Computed values

At the r²SCAN level, LT-TiPtGe (111) shows a surface energy σ of 1.77 J m-2.

According to r²SCAN, Hf2PdAu3 in P4mm has an atomic volume of 17.9 Å^3/atom.

At the r2SCAN+rVV10 level, the cesium gallium selenide CsGaSe3 in P2_1/c shows a shear modulus G of 7 GPa and a modulus of elasticity of 19 GPa.

According to r2SCAN+rVV10, the (0001) face of bismuth indium selenide BiInSe3 in R3m has a surface energy σ of 0.16 J m-2.